Computed values

* V7Zn [R-3m, No. 166]: HSEsol density of states within about 0.4 eV of the Fermi level 0.788 states/eV per atom
* CoSeBr [P-1], S substituting for Se, 1 in 12: r2SCANh calculated widest gap near the Fermi level 1.755 eV, calculated gap between filled and empty levels 1.755 eV